First-principles data

Compound, Symmetry, System, Functional, Remark, Result
cubic GeTe, -, hole transport, HSE06 with spin–orbit coupling, -, Seebeck coefficient at 600 K (doping 1e+18 per cm³) 276 μV/K; Seebeck coefficient at 600 K (doping 1e+19 per cm³) 338 μV/K; Seebeck coefficient at 600 K (doping 1e+20 per cm³) 201 μV/K; Seebeck coefficient at 600 K (doping 1e+21 per cm³) 80 μV/K
Hg3O2Cl2, P21/c, electrons, HSE06 with spin–orbit coupling, -, Seebeck coefficient at 600 K (doping 1e+18 per cm³) -409 μV/K; Seebeck coefficient at 600 K (doping 1e+19 per cm³) -218 μV/K; Seebeck coefficient at 600 K (doping 1e+20 per cm³) -72 μV/K
KB3H8, P21/m, hole transport, r²SCAN with spin–orbit coupling, -, Seebeck coefficient at 600 K (doping 1e+18 per cm³) 764 μV/K; Seebeck coefficient at 600 K (doping 1e+19 per cm³) 565 μV/K; Seebeck coefficient at 600 K (doping 1e+20 per cm³) 370 μV/K; Seebeck coefficient at 600 K (doping 1e+21 per cm³) 191 μV/K
Ba6Te5Se, C2/m, holes, HSE06 with spin–orbit coupling, -, Seebeck coefficient at 600 K (doping 1e+18 per cm³) 583 μV/K; Seebeck coefficient at 600 K (doping 1e+19 per cm³) 386 μV/K; Seebeck coefficient at 600 K (doping 1e+20 per cm³) 201 μV/K; Seebeck coefficient at 600 K (doping 1e+21 per cm³) 74 μV/K
ordered In0.5Ga1.5O3, P-1, hole transport, r²SCAN with spin–orbit coupling, "The holes are so heavy that they may hop rather than move in bands, which the calculation assumes", Seebeck coefficient at 600 K (doping 1e+18 per cm³) 836 μV/K; Seebeck coefficient at 600 K (doping 1e+19 per cm³) 638 μV/K; Seebeck coefficient at 600 K (doping 1e+20 per cm³) 439 μV/K; Seebeck coefficient at 600 K (doping 1e+21 per cm³) 239 μV/K
ordered W0.25Mo0.75Te0.5Se1.5, P3m1, electrons as charge carriers, r²SCAN with spin–orbit coupling, "The undoped crystal's own electrons and holes change the coefficient by 10 μV/K or more up to 10¹⁸ per cm³ at 600 K and up to 10¹⁹ at 900 K, and the second set's often at heavier doping and lower temperature too. Those values hang on the gap, and on giving electrons and holes the same relaxation time. r2SCAN usually makes a gap too narrow. HSE06 gives these bands a gap of 0.83 eV", Seebeck coefficient at 600 K (doping 1e+18 per cm³) -427 μV/K; Seebeck coefficient at 600 K (doping 1e+19 per cm³) -434 μV/K; Seebeck coefficient at 600 K (doping 1e+20 per cm³) -247 μV/K; Seebeck coefficient at 600 K (doping 1e+21 per cm³) -104 μV/K
LiYSe2, R-3m, electrons as charge carriers, r²SCAN with spin–orbit coupling, -, Seebeck coefficient at 600 K (doping 1e+18 per cm³) -608 μV/K; Seebeck coefficient at 600 K (doping 1e+19 per cm³) -410 μV/K; Seebeck coefficient at 600 K (doping 1e+20 per cm³) -219 μV/K; Seebeck coefficient at 600 K (doping 1e+21 per cm³) -74 μV/K
HoAl3, Pm-3m, hole transport, r²SCAN with spin–orbit coupling, "The undoped crystal's own electrons and holes change the coefficient by 10 μV/K or more up to 10²¹ per cm³ at 300 K, up to 10²¹ at 600 K and up to 10²¹ at 900 K, and the second set's often at heavier doping and lower temperature too. Those values, of which some even have their sign reversed, hang on the overlap, and on giving electrons and holes the same relaxation time. r2SCAN can close a real gap. In the DFT code and without spin-orbit coupling, HSE06 gives these bands no gap", Seebeck coefficient at 600 K (doping 1e+18 per cm³) 0 μV/K; Seebeck coefficient at 600 K (doping 1e+19 per cm³) 0 μV/K; Seebeck coefficient at 600 K (doping 1e+20 per cm³) 0 μV/K; Seebeck coefficient at 600 K (doping 1e+21 per cm³) -1 μV/K